Computed values

| formula | symmetry | functional | arsenic electric field gradient (Vzz) [×10²¹ V/m²] | η of the EFG at As | abs(CQ) for As [MHz] | maximum arsenic nuclear quadrupole resonance (NQR) frequency [MHz] |
|---|---|---|---|---|---|---|
| orthorhombic CsRbCuAs | Ama2 | r2SCAN+rVV10 | 1.82 | 0.62 | 13.7 | 7.27 |